Computed values

DFT (PBE) predicts that the (110) AlCoGaRu surface (P4mm) (t_film = 8.4 Å) has a surface formation energy of 1.9 J/m2.